Simulation summary

- amorphous InGaZnO4 generated with a cooling rate of 270 K/ps, Zn atom (neighbours O at 1.94, 2.01 and 2.13 Å; H at 1.66 Å; nearest metal In at 3.02 Å; 1.48 Å from the defect) at an O vacancy holding one H (charge -1; as H on metal; the missing O was bonded to 1 In, 1 Ga and 1 Zn; nearest metals Zn at 1.5 Å, Ga at 2.0 Å, In at 2.8 Å, In at 3.2 Å and Ga at 3.3 Å): LAK on r²SCAN geometries (remark: such values missed their lab check; a learned potential made the glass; it may ionize in a larger cell; metals trap two of the electrons, and in HSE06 such forms are almost never as stable as charge +1) ⁶⁷Zn quadrupole coupling constant (C_Q) 24.8 MHz, asymmetry parameter η of the electric field gradient tensor 0.43